{"formula": "MoWO6", "sg": "No. 35", "xc": "PBE", "lattice constant a [Å]": 10.80, "lattice constant b [Å]": 10.83, "lattice constant c [Å]": 3.945, "density [g/cm³]": 5.409, "mean distance to the nearest neighbour [Å]": 1.784, "shortest distance from Mo to its first shell of neighbours [Å]": 1.736}
{"formula": "SiGe", "sg": "No. 166", "xc": "SevenNet-l3i5 (machine-learned potential)", "volume [Å³/atom]": 21.9}